Within DFT-r2SCAN, Ge₃N₄ (space group P6₃/m) (β-Si₃N₄ structure, (01-10)[0001] shear, other stress components relaxed) is found to have a shear component of the Cauchy stress at an imposed shear strain of 21% of 12.8 GPa and a shear component of the Cauchy stress at an imposed shear strain of 22.8% of 12.3 GPa.
the reaction AlH(CH3)2* → Al(CH3)2* + H* on Al-terminated θ-CuAl2(001) precovered with 2.2 dmap per nm² (1.83 nm² cell, dmap: 1-dimethylamino-2-propoxide) was studied in r2SCAN+rVV10//rev-vdW-DF2 (remark: the same calculation in rev-vdW-DF2 missed its lab check on clean surfaces' barriers; the surface itself rearranges), where its activation barrier for the back reaction starting from separately adsorbed products equals 0.39 eV and its transition-state level on the energy profile, with the gas-phase reactant as zero equals -0.92 eV.